Relaxed structures from a DFT study of the reaction SiH2Cl2* → SiHCl2* + H* on Ni/Si-terminated NiSi(111) precovered with 1.9 Me-amd per nm²

They can include metastable forms and reference structures, such as a clean host or a free molecule. Learned potentials proposed many of the starting structures, and made any amorphous part.

A slab (C12H27N6Ni56Si64), relaxed in rev-vdW-DF2 with the first 68 atoms held:
165
Lattice="12.7812 0 0 -2.3901 12.0786 0 0 0 25" pbc="T T F"
Si 12.391 1.375 6
Si 5.402 4.395 6
Si 11.195 7.415 6
Si 4.207 10.434 6
Ni 7.761 0.351 6.214
Ni 0.773 3.371 6.214
Ni 6.566 6.391 6.214
Ni -0.422 9.41 6.214
Si 2.795 2.331 6.349
Si 8.588 5.351 6.349
Si 1.6 8.37 6.349
Si 7.393 11.39 6.349
Si 8.068 2.721 6.425
Si 1.08 5.741 6.425
Si 6.873 8.76 6.425
Si -0.115 11.78 6.425
Ni 10.09 1.681 6.56
Ni 3.102 4.701 6.56
Ni 8.895 7.721 6.56
Ni 1.907 10.74 6.56
Si 5.46 0.657 6.774
Si 11.253 3.677 6.774
Si 4.265 6.697 6.774
Si 10.058 9.716 6.774
Ni 4.741 2.824 7.511
Ni 10.534 5.844 7.511
Ni 3.546 8.863 7.511
Ni 9.339 11.883 7.511
Ni 1.213 1.257 7.78
Ni 7.007 4.277 7.78
Ni 0.018 7.296 7.78
Ni 5.811 10.316 7.78
Si 7.483 0.404 8.517
Si 0.494 3.424 8.517
Si 6.288 6.443 8.517
Si -0.701 9.463 8.517
Ni 8.646 2.4 8.731
Ni 1.658 5.42 8.731
Ni 7.451 8.439 8.731
Ni 0.463 11.459 8.731
Si 10.668 1.36 8.866
Si 3.16 1.75 8.942
Si 3.68 4.379 8.866
Si 8.953 4.77 8.942
Si 9.473 7.399 8.866
Si 1.965 7.789 8.942
Si 2.485 10.419 8.866
Si 7.758 10.809 8.942
Ni 5.182 0.71 9.077
Ni 10.975 3.73 9.077
Ni 3.987 6.749 9.077
Ni 9.78 9.769 9.077
Si 6.345 2.706 9.291
Si -0.643 5.725 9.291
Si 5.15 8.745 9.291
Si -1.838 11.765 9.291
Ni -0.167 1.853 10.028
Ni 5.627 4.873 10.028
Ni -1.362 7.892 10.028
Ni 4.432 10.912 10.028
Ni 9.087 0.286 10.296
Ni 2.099 3.305 10.296
Ni 7.892 6.325 10.296
Ni 0.903 9.345 10.296
Si 8.368 2.453 11.033
Si 1.38 5.472 11.033
Si 7.173 8.492 11.033
Si 0.185 11.512 11.033
Ni 3.747 1.451 11.243
Ni 8.328 10.481 11.212
Ni 9.495 4.462 11.26
Ni 2.513 7.479 11.268
Si 5.768 0.374 11.4
Si 11.499 3.379 11.404
Si 4.547 6.421 11.409
Si 9.824 6.836 11.433
Si 10.365 9.451 11.388
Si 11.002 0.78 11.511
Ni 6.028 2.736 11.544
Si 4.032 3.827 11.456
Ni -0.973 5.74 11.503
Si 2.849 9.841 11.454
Ni 4.87 8.782 11.591
Ni -2.122 11.809 11.609
Si 1.472 1.693 11.705
Si 6.037 10.793 11.794
Si 7.21 4.734 11.875
Si 0.215 7.76 11.867
Ni 7.713 0.905 12.529
Ni 0.63 3.907 12.605
Ni 6.485 6.937 12.612
Ni -0.486 9.957 12.597
Ni 8.738 8.384 12.81
Ni 1.789 11.43 12.813
Ni 2.91 5.342 12.856
Ni 9.982 2.366 12.951
Si 3.374 1.349 13.63
Si 9.246 4.434 13.637
Ni 10.356 6.501 13.649
Si 7.996 10.441 13.584
Ni 11.48 0.442 13.739
Ni 4.426 3.44 13.698
Si -0.334 5.634 13.708
Si 2.263 7.46 13.65
Ni 3.353 9.544 13.683
Ni 1.059 1.447 13.84
Si 6.433 2.38 13.851
Si 4.87 5.833 13.929
Si 10.68 8.864 13.915
Si 5.269 8.409 13.983
Ni 5.663 10.679 13.995
Si -1.834 11.322 14.027
Si 3.751 11.916 13.987
Si 11.99 2.737 14.066
Si 2.152 3.493 14.215
Ni 6.905 4.709 14.169
Si 8.145 6.679 14.231
Ni -0.046 7.844 14.185
Si 1.172 9.786 14.244
Si 9.269 0.521 14.287
H 8.465 8.977 15.826
N 12.102 3.277 15.865
H 1.732 12.035 15.878
H 10.109 2.643 15.95
N 1.625 3.868 15.954
N 7.904 6.977 16.009
N 0.923 10.117 16.016
H 3.626 4.432 16.146
N 6.946 4.884 16.17
N -0.16 8.089 16.165
H 11.399 6.404 16.273
H 5.828 3.133 16.381
C 0.418 3.667 16.536
C 10.858 3.078 16.624
C 8.232 8.261 16.624
C 1.414 11.332 16.658
C 2.734 4.364 16.785
C 7.42 5.955 16.766
C 0.321 9.155 16.766
C 6.472 3.778 16.993
H 10.457 4.041 16.988
C -0.835 7.069 16.956
H 2.526 5.376 17.171
H 7.376 8.664 17.189
H 0.62 11.824 17.243
H 9.114 8.199 17.284
H 2.286 11.137 17.307
H 7.31 3.154 17.357
H 10.996 2.387 17.469
H -0.11 6.46 17.526
H 2.968 3.683 17.618
H 11.218 7.497 17.667
H 5.886 4.12 17.863
C 0.309 3.82 18.033
H -0.668 4.211 18.331
C 7.459 6.072 18.27
C 0.231 9.363 18.256
H 1.078 4.479 18.443
H 0.427 2.83 18.51
H -0.6 10.047 18.497
H 8.146 6.856 18.602
H 1.151 9.817 18.644
H 7.773 5.121 18.721
H 6.459 6.31 18.669
H 0.06 8.421 18.785
